Calculations on monoclinic Fe3Ir5CoNi (Pm) with PET-OMat-S (machine-learned potential) yield a bulk modulus B of 189 GPa.
With PBEsol, we obtain for tetragonal Lu2Mn2O3Se2 (I4/mmm) (remark: not the ground state) a bulk modulus B of 91 GPa.
Calculations on Ti2GeN (P63/mmc) with SevenNet-l3i5 (machine-learned potential) yield a bulk modulus B of 161 GPa.
With MACE-MPA-0 (machine-learned potential), we obtain for tetragonal InAlB2As4 (I-42m) a bulk modulus B of 76 GPa.
With PET-OMat-S (machine-learned potential), we obtain for Hf2CoRh (P4/mmm) a bulk modulus B of 162 GPa.
Calculations on rhombohedral BaPdAgGa (R3m) with SevenNet-0 (machine-learned potential) yield a bulk modulus B of 48 GPa.
Calculations on TiMoCN (P4/mmm) with PBEsol yield a bulk modulus B of 324 GPa.
With HSE06, we obtain for tetragonal Sc2Ag2Cu2MgIn (P-4m2) (using the Sc2Ag2Cu2InGa cell parameters) a bulk modulus B of 103 GPa.